First-principles data

Compound	Symmetry	System	Functional	Remark	Result	experiment
BN (boron nitride)	-	thin film exposing the (110) face, about 8 Å thick, with indium in place of the outermost boron	revPBE	-	density of states within about 0.2 eV of the Fermi level 0.255 states/eV per atom	-
ZrNi	-	thin film exposing the (001) face, with a thickness of about 8 Å	revPBE	-	density of states within about 0.2 eV of the Fermi level 0.950 states/eV per atom	-
(010)-oriented TaWMo$_2$ surface	Cmm2, no. 35	6.8 Å thin film	DFT-PBE	-	density of states within about 0.2 eV of the Fermi level 0.961 states/eV per atom	-
WGe2	I4/mmm	-	DFT-PBEsol	-	density of states within about 0.2 eV of the Fermi level 0.304 states/eV per atom; mean Fermi velocity 4.589 10⁵ m/s	-
(111)-oriented fluorite-type cobalt disilicide surface	Fm-3m, no. 225	18.4 Å thin film	DFT (LDA)	-	density of states within about 0.2 eV of the Fermi level 0.484 states/eV per atom	-
lonsdaleite-type elemental tin	-	-	DFT (LDA)	-	density of states within about 0.2 eV of the Fermi level 0.048 states/eV per atom	-
Cs	-	(110) film, about 8 Å thick	DFT-PBE	-	density of states within about 0.2 eV of the Fermi level 1.195 states/eV per atom	-
WMoSi4	-	(100) film, about 8 Å thick ({001} on the underlying tetragonal axes), with Al for the outermost Si	WC	-	density of states within about 0.2 eV of the Fermi level 0.773 states/eV per atom	-
O1-cobalt(IV) oxide	-	2D sheet, 4 layers thick	r²SCAN+D3(BJ)	-	density of states within about 0.2 eV of the Fermi level 0.658 states/eV per atom; spin polarisation near the Fermi level -96.96 %; largest spin moment on one atom 0.718 μB	-
(10-10)-oriented NiAs-type SnCu surface	P6$_3$/mmc, no. 194	7.1 Å thin film	DFT (LDA)	-	density of states within about 0.2 eV of the Fermi level 0.509 states/eV per atom	-
orthorhombic iron tetraboride	-	-	DFT (LDA)	-	density of states within about 0.2 eV of the Fermi level 0.376 states/eV per atom	-
Ru (elemental ruthenium)	-	thin film exposing the (0001) face, with a thickness of about 9 Å	DFT-r2SCAN	-	density of states within about 0.2 eV of the Fermi level 1.218 states/eV per atom	-
PtPdGeSi	Pmc2$_1$, no. 26	-	DFT-r2SCAN	-	density of states within about 0.2 eV of the Fermi level 0.234 states/eV per atom	-
(100)-oriented Cu$_2$As surface	P4/nmm, no. 129	7.5 Å thin film	DFT-r2SCAN	-	density of states within about 0.2 eV of the Fermi level 0.510 states/eV per atom	-
C38-type manganese aluminum germanide	-	-	DFT (LDA)	-	density of states within about 0.2 eV of the Fermi level 0.594 states/eV per atom; spin polarisation near the Fermi level -19.76 %; largest spin moment on one atom 2.106 μB	ordered moment = 1.7 μB (Cu2Sb type, for Mn, M(I) site)
TaMoN2	P3m1	(11-20) surface, 9.2 Å film	DFT-PBEsol	-	density of states within about 0.2 eV of the Fermi level 0.383 states/eV per atom	-
TiIrSi$_2$	P2$_1$/m, no. 11	-	DFT-r2SCAN	-	density of states within about 0.2 eV of the Fermi level 0.486 states/eV per atom	-
(11-20)-oriented CuPt-ordered Ga$_2$AsSb surface	R3m, no. 160	6.3 Å thin film	DFT-PBEsol	doubtful	density of states within about 0.2 eV of the Fermi level 0.072 states/eV per atom	-
(010)-oriented Al$_2$AsSb surface	Cm, no. 8	7.9 Å thin film	DFT (LDA)	-	density of states within about 0.2 eV of the Fermi level 0.370 states/eV per atom	-
CoNiGeSi	P2$_1$/m, no. 11	-	DFT-PBE	-	density of states within about 0.2 eV of the Fermi level 0.370 states/eV per atom	-
(110)-oriented Heusler Ru$_2$FeSi surface	-	4.2 Å thin film	DFT-PBE	-	density of states within about 0.2 eV of the Fermi level 1.299 states/eV per atom; spin polarisation near the Fermi level 20.93 %; largest spin moment on one atom 2.985 μB	-
V$_2$MnFe	P4/mmm, no. 123	-	DFT-r2SCAN	doubtful	density of states within about 0.2 eV of the Fermi level 0.426 states/eV per atom; mean Fermi velocity 4.628 10⁵ m/s; spin polarisation near the Fermi level 40.25 %; largest spin moment on one atom 2.929 μB	-
Ni$_3$Fe	-	thin film exposing the (111) face, about 8 Å thick, with palladium in place of the outermost nickel	DFT-PBE	doubtful	density of states within about 0.2 eV of the Fermi level 0.787 states/eV per atom; spin polarisation near the Fermi level -49.15 %	-
CoAl (cobalt monoaluminide)	R-3m, no. 166	(10-10) surface plane, 4.6 Å thin film	DFT-PBEsol	-	density of states within about 0.2 eV of the Fermi level 0.752 states/eV per atom; spin polarisation near the Fermi level -21.08 %; largest spin moment on one atom 1.336 μB	-